Q: What does HSE give for an iron atom occupying a boron lattice site in BN (F-43m) (charge -1, spin 2, about D2d symmetry, nucleus: N with 4 B at 1.54 to 1.57 Å, 3.99 Å from the atom with the most spin, mean of 8 alike)?
A: The site-projected net spin of p character (PAW sphere) is 0.004 electrons.

Q: What does HSE give for a mercury atom occupying an aluminum lattice site in sapphire (Al2O3) (charge 0, spin 1/2, about C1 symmetry, nucleus: O with 3 Al at 1.87 to 2.02 Å and 1 Hg at 2.20 Å, with the most spin)?
A: The site-projected net spin of p character (PAW sphere) is 0.219 electrons.

Task: estimate the HSE result for Ba on Hf's site next to Ti on Hf's site in monoclinic HfO2 (P21/c) (charge -3, spin 1/2, about C1 symmetry, nucleus: O with 3 Hf at 2.00 to 2.18 Å, 2.96 Å from the atom with the most spin).
Answer: site-projected net spin of p character (PAW sphere) 0.004 electrons

Task: estimate the HSE result for a cadmium atom occupying an aluminum lattice site in wurtzite AlN (charge +1, spin 1, about C1 symmetry, nucleus: N with 3 Al at 1.89 to 1.92 Å and 1 Cd at 2.20 Å, with the most spin, mean of 2 alike).
Answer: site-projected net spin of p character (PAW sphere) 0.368 electrons

Task: estimate the HSE result for Ca on Zr's site next to Ta on Zr's site in monoclinic ZrO2 (P21/c) (charge 0, spin 1/2, about C1 symmetry, nucleus: O with 2 Zr at 2.13 to 2.22 Å and 1 Ca at 2.28 Å, with the most spin) (remark: this charge is never the stable one).
Answer: site-projected net spin of p character (PAW sphere) 0.674 electrons